Simulation summary

optB88-vdW run on NaAuF4 (I4/mcm) (remark: doubtful: it includes the strain energy of another functional's geometry) finished: formation energy = -1.85 eV/atom
HSE06 run on OsPdSb (F-43m) finished: bulk modulus = 185 GPa
r²SCAN+rVV10 run on Hf2SSe2Te (P3m1) finished: density of states within about 0.2 eV of the Fermi level = 0.177 states/eV per atom
HSE06 run on MgNa2SiSe4 (I-42m) finished: density = 3.121 g/cm³, mean distance to the nearest neighbour = 2.464 Å, lattice constant a = 5.723 Å, lattice constant c = 13.46 Å, mean distance from the Na site to its 4 nearest neighbours = 2.842 Å
HSE06 run on ErInCu4 (F-43m), on the lattice of ErAuCu4 finished: theoretical band gap = 0.00 eV
r2SCAN run on KNa5H4F2 (Cm) finished: volume = 14.4 Å³/atom
OFR2 run on MgZnSiO4 (Cmc21) finished: volume = 8.9 Å³/atom
LDA run on TiTaAlC (P-3m1) finished: density of states within about 0.2 eV of the Fermi level = 0.280 states/eV per atom
HSEsol+SOC run on ordered Hf0.5Ti0.5B2 (P6/mmm), 2 + 2 superlattice finished: volume = 9.0 Å³/atom
LDA run on BaAsH (R3m) finished: volume = 24.3 Å³/atom
mTASK run on MgAgI3 (R-3) finished: hole mass (harmonic mean over directions) = 0.848 m_e
r2SCAN run on Ca4ClF7 (Pm) finished: lattice constant a = 6.140 Å, lattice constant b = 3.718 Å, lattice constant c = 8.137 Å, density = 2.973 g/cm³, mean distance to the nearest neighbour = 2.292 Å, β of the conventional cell = 98.62 °
LDA run on TiNiAl4 (Amm2) finished: formation energy = -0.40 eV/atom
PBEsol run on Ag9Pt (P4/mmm) finished: density of states within about 0.2 eV of the Fermi level = 0.295 states/eV per atom, shear modulus (Hill average) = 39.89 GPa, Young's modulus (Hill average) = 108.6 GPa, elastic constant C11 = 209.4 GPa, elastic constant C12 = 71.30 GPa, elastic constant C13 = 113.5 GPa
r²SCAN+D3(BJ)-ATM run on YGaAl2N4 (Pmm2), +1.2% uniaxial strain along [010] finished: lowest optical phonon at the zone centre (negative if imaginary) = 134.3 cm⁻¹, mean electronic relative permittivity = 5.407, long-wavelength refractive index (mean over directions) = 2.325
PET-OMat-S (machine-learned potential) run on TiMnCoGe (F-43m) finished: lowest optical phonon at the zone centre (negative if imaginary) = 227.4 cm⁻¹